First-principles data

| Crystal | Space group | System | Functional | Remark | Result |
|---|---|---|---|---|---|
| rhombohedral perovskite AlLaO3 | - | interstitial Ni atom | DD-RSH-CAM | a lower state may be missing; this method missed its lab check on levels | free-to-bound emission linewidth at room temperature (electron capture in charge state +2) 0.87 eV |
| ordered AlSb0.5As0.5 | P-4m2, tetragonal | Al-site P, ordered alloy | DD-RSH-CAM | - | full width at half maximum of the emission band at room temperature for hole capture at charge 0 0.24 eV |
| ordered Ga0.125Al0.875N | Cm, monoclinic | Ga-site Mn, ordered alloy | DD-RSH-CAM | this method missed its lab check on levels | free-to-bound emission linewidth at room temperature (electron capture in charge state 0) 0.68 eV |
| Al5Y3O12 garnet | - | Al-site Au, 24d site, 4-fold O coordination, mean distance 1.77 Å | HSE06 | - | free-to-bound emission linewidth at room temperature (electron capture in charge state 0) 0.91 eV |
| ordered Mg0.5Zn0.5Se | P-4m2, tetragonal | Mg-site Ta, ordered alloy | DD-RSH-CAM | - | free-to-bound emission linewidth at room temperature (electron capture in charge state +2) 0.34 eV |
| zircon-type HfSiO4 | - | Hf-site K | HSE06 | - | free-to-bound emission linewidth at room temperature (electron capture in charge state -2) 0.81 eV |
| zinc-blende BP | F-43m | Cd on B's site | DD-RSH-CAM | not converged with the cell's size; this method missed its lab check on levels | free-to-bound emission linewidth at room temperature (electron capture in charge state 0) 0.27 eV |
| ordered AlSb0.125As0.875 | F-43m, cubic | Al-site Ir, ordered alloy, 16e, local environment 3As+1Sb, average bond 2.49 Å | DD-RSH-CAM | - | free-to-bound emission linewidth at room temperature (electron capture in charge state +1) 0.26 eV |